DFT results

HSE06 run on InGa3P3As (space group R3m), -1% biaxial strain in the (0001) plane finished: lattice strain Δd/d0 of the (0001) planes = 0.463 %
r²SCAN+D3(BJ) run on 2H-WSe2, +1.5% biaxial strain in the (0001) plane finished: lattice strain Δd/d0 of the (0001) planes = -0.600 %
r2SCAN run on TeO3 (space group R-3c), -1.2% biaxial strain in the (0001) plane finished: lattice strain Δd/d0 of the (0001) planes = 0.766 %
r²SCAN+D3(BJ) run on ZnAl2SnO6 (space group P-3m1), +1.6% biaxial strain in the (0001) plane finished: lattice strain Δd/d0 of the (0001) planes = -2.859 %
r2SCAN run on trigonal Zn7HgS6Te2 (space group #156), +1% biaxial strain in the (0001) plane finished: lattice strain Δd/d0 of the (0001) planes = -0.603 %
r2SCAN run on rhombohedral LaNa2KI6 (space group #146), +1% biaxial strain in the (0001) plane finished: lattice strain Δd/d0 of the (0001) planes = -1.035 %
PBEsol run on calcite-type MgCO3, -1.5% biaxial strain in the (0001) plane finished: lattice strain Δd/d0 of the (0001) planes = 1.259 %
r2SCAN run on trigonal AlIn2N3 (space group #164), +2.4% biaxial strain in the (0001) plane finished: lattice strain Δd/d0 of the (0001) planes = -1.009 %
HSE06 run on In3Al2P2As3 (space group R3m), +1% biaxial strain in the (0001) plane finished: lattice strain Δd/d0 of the (0001) planes = -0.531 %
r2SCAN run on trigonal Al2InP2Sb (space group #156), +2.4% biaxial strain in the (0001) plane finished: lattice strain Δd/d0 of the (0001) planes = -1.151 %
r2SCAN run on Al3P2As (space group P3m1), +0.75% biaxial strain in the (0001) plane finished: lattice strain Δd/d0 of the (0001) planes = -0.371 %
r²SCAN+D3(BJ) run on NbSnS2Se2 (space group P-3m1), -1.2% biaxial strain in the (0001) plane finished: lattice strain Δd/d0 of the (0001) planes = 0.817 %